Formula & Symmetry & System & Method & Mean distance to the nearest neighbour [Å] & Shortest distance from O to its first shell of neighbours [Å] & Longest distance from O to its first shell of neighbours [Å] \\
\hline
CdHfAs₂O₈ & No. 119 & -2.4% biaxial strain in the (001) plane, other dimensions held & DFT-PBEsol & 1.770 & 1.694 & 1.700 \\